DFT results

DD-PBE0 on HSE06 geometries gives Zn at the Si position ($\mathrm{Zn_{Si}}$) in α-quartz SiO$_{2}$ (spin-1/2 center with charge -1 and roughly C2 symmetry) a net spin magnetization summed over all O sites of 0.85 electrons, a net spin magnetization summed over all Si sites of 0.00 electrons and a net spin magnetization summed over all Zn sites of 0.15 electrons.
HSE06 hybrid DFT predicts that a Zr self-interstitial ($\mathrm{Zr_{i}}$) in monoclinic ZrO$_{2}$ (spin-1/2 center with charge +1 and roughly C1 symmetry) has a net spin magnetization summed over all O sites of 0.25 electrons and a net spin magnetization summed over all Zr sites of 0.75 electrons.
PBEsol on HSE06 geometries predicts that an Y vacancy ($\mathrm{V_{Y}}$) in cubic Y$_{2}$O$_{3}$ (q = 0, S = 1/2, 6-fold coordinated Y site with a mean O–Y distance of 2.28 Å, approximate C2 symmetry) has a net spin magnetization summed over all O sites of 1.00 electrons and a net spin magnetization summed over all Y sites of 0.00 electrons.
PBEsol on HSE06 geometries predicts that a vacancy of Zr in ZrSiO4 (I41/amd) (charge +1, spin 1/2, about C1 symmetry) (remark: the state is in doubt) has a net spin magnetization summed over all O sites of 1.02 electrons, a net spin magnetization summed over all Si sites of -0.01 electrons and a net spin magnetization summed over all Zr sites of -0.01 electrons.
r2SCAN on HSE06 geometries gives W at the Ti position ($\mathrm{W_{Ti}}$) in rutile (TiO$_{2}$) (charge +1, spin 1/2, about D2h symmetry) a net spin magnetization summed over all O sites of 0.12 electrons, a net spin magnetization summed over all Ti sites of 0.34 electrons and a net spin magnetization summed over all W sites of 0.53 electrons.
r2SCAN on HSE06 geometries gives a pair made of Sn at the Zn position and a Zn vacancy ($\mathrm{Sn_{Zn}}$–$\mathrm{V_{Zn}}$) in zincite (ZnO) (charge state +2, S = 1, approximately Cs symmetry) a net spin magnetization summed over all O sites of 1.83 electrons, a net spin magnetization summed over all Sn sites of 0.00 electrons and a net spin magnetization summed over all Zn sites of 0.17 electrons.
r2SCAN on HSE06 geometries predicts that a Ti vacancy ($\mathrm{V_{Ti}}$) in antiferrodistortive SrTiO$_{3}$ (spin-1/2 center with charge -1 and roughly C1 symmetry) (remark: this charge is never the stable one; the state is in doubt; some of the distortion may be the host's own) has a net spin magnetization summed over all O sites of 1.00 electrons, a net spin magnetization summed over all Sr sites of 0.00 electrons and a net spin magnetization summed over all Ti sites of 0.00 electrons.